First-principles data

ordered Ge0.5Si2.5N4 in Pm, shear strain of +4.5% between the [010] and [001] directions
functional: GFN1-xTB (tight binding)
electron effective mass: 0.90 mₑ

langasite-type Ba3Ga3Si2TaO14
functional: DFT-PBEsol
electron effective mass: 0.55 mₑ

Y2ScBiO6 in R3
functional: DFT-PBE
electron effective mass: 3.00 mₑ

In2SbBr, atomically thin sheet, constrained to the In2SbCl lattice
functional: RPBE
electron effective mass: 0.34 mₑ